Calculated properties

## germanium disulphide (space group I4̄2d), free carriers (electrons)
r2SCAN + SOC results
Seebeck coefficient at 300 K (doping 1e+18 per cm³): -586 μV/K
Seebeck coefficient at 300 K (doping 1e+19 per cm³): -388 μV/K
Seebeck coefficient at 300 K (doping 1e+20 per cm³): -196 μV/K
Seebeck coefficient at 300 K (doping 1e+21 per cm³): -60 μV/K

## In₃AuIr₂Y₃ (space group P6̄2m)
PBEsol + SOC results
superconducting gap: 0.15 meV
gap spread: 28 %
London penetration depth: 72 nm
coherence length: 310 nm
Sommerfeld coefficient with phonon enhancement: 25 mJ/(K² mol of formula units)
states of both spins at Fermi level: 0.77 per eV per atom

## PtCoY₂O₆ (space group P2₁/c)
r2SCAN+U and HSE06 results
electronic permittivity: 5.17
ionic permittivity: 10.3
refractive index: 2.27
birefringence: 0.061
reflectance below the gap: 0.151
electronic polarisability: 16.1 Å³ per formula unit

## PdBiSbO₆ (space group P312)
DFT-r2SCAN results
electron Frohlich coupling: 1.50
electron polaron binding: 66 meV
electron polaron mass: 0.81 m_e
mean longitudinal polar phonon: 43 meV

## gadolinium orthoaluminate (space group R3̄c)
DFT-r2SCAN results
highest mode slope: 5.5 cm-1/GPa
highest mode Gruneisen parameter: 1.49
least Gruneisen parameter of modes from 50 cm-1: 0.22
bulk modulus: 210 GPa
observed: GdAlO3 (Pnma): bulk modulus = 203 GPa

## AgMo₃O₁₄P₂ (space group P2₁/m)
r2SCAN+U results
rms displacement at 298 K (P, a): 0.084 Å
rms displacement at 298 K (P, b): 0.076 Å
rms displacement at 298 K (P, c): 0.073 Å
rms displacement at 298 K (O, a): 0.114 Å
rms displacement at 298 K (O, b): 0.123 Å
rms displacement at 298 K (O, c): 0.109 Å

## strontium cyanate (space group R3c)
DFT-r2SCAN results
mean phonon frequency (Sr): 126 cm-1
mean phonon frequency (C): 986 cm-1
mean phonon frequency (O): 496 cm-1
mean phonon frequency (N): 717 cm-1

## keutschite (Cu₂AgAsS₄), free holes
HSE06 + SOC results
Seebeck coefficient at 300 K (doping 1e+18 per cm³): 463 μV/K
Seebeck coefficient at 300 K (doping 1e+19 per cm³): 278 μV/K
Seebeck coefficient at 300 K (doping 1e+20 per cm³): 144 μV/K
Seebeck coefficient at 300 K (doping 1e+21 per cm³): 67 μV/K

## YSbS3 (space group P21/m)
r2SCAN+rVV10 results
mean on site force constant (Y): 121 N/m
mean on site force constant (Sb): 119 N/m
mean on site force constant (S): 102 N/m

## V₃Ca₂O₈ (space group C2/m)
r2SCAN+U results
remark: without LO-TO splitting
highest zone-center phonon: 718 cm⁻¹

## SrGeSeO6 (space group P312), at 300 K
DFT-r2SCAN results
lattice thermal conductivity: 11 W/(m K)
isotopically pure lattice thermal conductivity: 11 W/(m K)
lattice thermal conductivity in 100 nm grains: 7.5 W/(m K)
lattice thermal diffusivity: 4.7 mm²/s
isochoric heat capacity: 2.34 MJ/(m³ K)
heat capacity weighted anharmonic linewidth percent of frequency: 1.1

## cubic perovskite caesium magnesium fluoride, free holes
HSE06 + SOC results
Seebeck coefficient at 900 K (doping 1e+18 per cm³): 866 μV/K
Seebeck coefficient at 900 K (doping 1e+19 per cm³): 668 μV/K
Seebeck coefficient at 900 K (doping 1e+20 per cm³): 470 μV/K
Seebeck coefficient at 900 K (doping 1e+21 per cm³): 274 μV/K

## CaMnB₂O₆ (space group R3̄)
r2SCAN+U results
mean phonon frequency (Ca): 208 cm-1
mean phonon frequency (Mn): 348 cm-1
mean phonon frequency (B): 883 cm-1
mean phonon frequency (O): 521 cm-1

## Au₂CaF₁₂ (space group P4̄m2), free carriers (electrons)
r2SCAN + SOC results
Seebeck coefficient at 900 K (doping 1e+18 per cm³): -768 μV/K
Seebeck coefficient at 900 K (doping 1e+19 per cm³): -569 μV/K
Seebeck coefficient at 900 K (doping 1e+20 per cm³): -372 μV/K
Seebeck coefficient at 900 K (doping 1e+21 per cm³): -183 μV/K

## Fe₂Ba₃O₆ (space group I4/mmm)
r2SCAN+U results
mean phonon frequency (Ba): 112 cm-1
mean phonon frequency (Fe): 248 cm-1
mean phonon frequency (O): 344 cm-1

## OsCoBaO₆ (space group P312), absolute temperature 600 K
r2SCAN+U results
lattice thermal conductivity within one 100 nm grain (a): 2.8 W/(m K)
lattice thermal conductivity within one 100 nm grain (b): 2.8 W/(m K)
lattice thermal conductivity within one 100 nm grain (c): 1.3 W/(m K)

## BaSrPdO3 (space group C2/m)
DFT-r2SCAN results
highest polar longitudinal frequency: 667 cm-1

## vacancy-ordered double perovskite caesium zirconium chloride, free holes
HSE06 + SOC results
Seebeck coefficient at 900 K (doping 1e+18 per cm³): 842 μV/K
Seebeck coefficient at 900 K (doping 1e+19 per cm³): 644 μV/K
Seebeck coefficient at 900 K (doping 1e+20 per cm³): 445 μV/K
Seebeck coefficient at 900 K (doping 1e+21 per cm³): 248 μV/K

## P₂S₇ (space group P2₁/c), absolute temperature 300 K
r2SCAN+rVV10 results
lattice thermal conductivity: 0.83 W/(m K)
isotopically pure lattice thermal conductivity: 0.84 W/(m K)
lattice thermal conductivity in 100 nm grains: 0.75 W/(m K)
lattice thermal diffusivity: 0.59 mm²/s
isochoric heat capacity: 1.41 MJ/(m³ K)
heat capacity weighted anharmonic linewidth percent of frequency: 2.5

## double perovskite OsSm₂LiO₆
DFT-r2SCAN results
remark: without LO-TO splitting
highest zone-center phonon: 709 cm⁻¹

## HgAl2S4 (space group Fd-3m)
DFT-r2SCAN results
nearest neighbours (Al–S): 2.43 Å
nearest neighbours (Hg–S): 2.50 Å

## PtGeS (space group Pca21), at 600 K
DFT-r2SCAN results
frequency below which heat is carried in 100 nm grains (50%): 75 cm-1
frequency below which heat is carried in 100 nm grains (90%): 125 cm-1

## GeO (space group Pca21)
r2SCAN and r2SCAN+rVV10 results
electronic permittivity: 5.13
ionic permittivity: 5.10
refractive index: 2.26
birefringence: 0.021
reflectance below the gap: 0.150
electronic polarisability: 4.36 Å³ per formula unit
observed: GeO (amorphous): refractive index = 1.78

## MgHg3Se4 (space group P-43m)
r2SCAN + SOC results
remark: The undoped crystal's own electrons and holes change the coefficient by 10 μV/K or more up to 10¹⁸ per cm³ at 300 K, up to 10¹⁹ at 600 K and up to 10²⁰ at 900 K, and the second set's often at heavier doping and lower temperature too. Those values, of which some even have their sign reversed, hang on the gap, and on giving electrons and holes the same relaxation time. r2SCAN usually makes a gap too narrow. HSE06 gives these bands a gap of 0.65 eV
undoped conductivity over relaxation time (300 K): 0.018 ×10¹⁸ per Ω m s
undoped conductivity over relaxation time (600 K): 0.37 ×10¹⁸ per Ω m s
undoped conductivity over relaxation time (900 K): 1.2 ×10¹⁸ per Ω m s